Calculated properties

crystal  space group  case  theory  remark  result
delafossite PdCoO₂  -  substitutional Na on the Pd site (Na_Pd), substitution level 1/7  vdW-DF2  -  density of states within about 0.4 eV of the Fermi energy 0.513 states/eV per atom
monoclinic Ba₂Bi₂O₂Te₃  C2/m  -  PBEsol  -  ΔE_f -1.43 eV/atom
orthorhombic ordered Nb₃In₀.₂₅Al₀.₇₅  Pmmm  neutral missing Al atom (V_Al) (site 2 of 2), 32-atom supercell, referenced to the pure elements  PBEsol  -  defect formation enthalpy ΔH_f 4.02 eV
hexagonal Sc₃FeIn₃Ge₂(101̄0) surface  P6̄2m  film 6.1 angstroms in thickness  PET-OMat-S (machine-learned potential)  -  γ_surf 0.95 J m-2
SrMgZn2Ge2  P-3m1  (11-20) surface, 10.7 Å film  r2SCAN+SOC  -  work function φ 3.60 eV
PtMn  P4/mmm  Ag substituting for Mn, 1 in 16  OFR2  doubtful: it includes the strain energy of another functional's geometry  ΔE_sub 1.10 eV
tetragonal Ba₂SrZn(110) surface  P4mm  film 8.5 angstroms in thickness  r2SCAN  -  γ_surf 0.38 J m-2
tetragonal TiNb₃MoNi  I4/mmm  -  r2SCAN  -  volume 16.1 Å³/atom
orthorhombic VOF₂  Imm2  2D sheet, 3 monolayers  HSE06+D3  -  energy of cleavage 0.22 J m-2
orthorhombic ZnVO₃(010) surface  Cmcm  film 20.3 angstroms in thickness  PBEsol+DMFT  -  maximum PM-phase persistent d-shell moment 1.035 Bohr magnetons; maximum equal-time d-shell moment 1.639 Bohr magnetons
CsInBr3  P-1  (010) surface, 22.5 Å film  HISS  -  ionization potential (IP) 6.72 eV
BaCaZn  P4/mmm  -  SevenNet-0 (machine-learned potential)  -  compression modulus 18 GPa
triclinic CaNbO₄(110) surface  P1̄  film 11.2 angstroms in thickness  PBEsol  -  electron affinity (EA) 3.04 eV
monoclinic BAl₂InSb₂As₂  P2  -  PBEsol  -  volume 24.3 Å³/atom
RuIr2NiAl4  P4mm  (110) surface, 4.2 Å film  r2SCAN  -  density of states within about 0.2 eV of the Fermi energy 0.701 states/eV per atom
tetragonal Ni₃Sb(100) surface  I4/mmm  film 9.2 angstroms in thickness  HSE06  doubtful: it includes the strain energy of another functional's geometry  γ_surf 1.87 J m-2
TiO  Pm  S substituting for O (site 1 of 9), 1 in 18  r2SCAN  -  ΔE_sub 4.84 eV
tetragonal TiTaMo₂(110) surface  P4mm  film 4.4 angstroms in thickness  r2SCAN+SOC  doubtful: it includes the strain energy of another functional's geometry  γ_surf 2.65 J m-2
hexagonal Co₃Si  P6₃/mmc  substitutional Cd on the Co site (Cd_Co), substitution level 1/18  PBEsol  -  ΔE_sub 2.42 eV
KCNS  Pbcm  (010) surface, 9.9 Å film  vdW-DF-C09  doubtful: it includes the strain energy of another functional's geometry  γ_surf 0.37 J m-2
ZrAuIn  -  (101̄0)-oriented slab, ≈12-Å-thick layer with the outermost Au substituted by Pd, indices in the ordered crystal's lattice basis  HSE06  -  calculated E_gap 0.00 eV
cubic Be₃HgTe₄  P4̄3m  -  WC  -  compression modulus 55 GPa
orthorhombic SrMg₂O₃  Immm  -  SCAN+rVV10  doubtful: it includes the strain energy of another functional's geometry  ΔE_f -3.04 eV/atom
triclinic AsNbO₄  P1̄  substitutional Sn on the As site (Sn_As), substitution level 1/6  rVV10  -  total spin magnetic moment of the cell 1 Bohr magnetons; largest local spin magnetic moment μ_spin 0.133 Bohr magnetons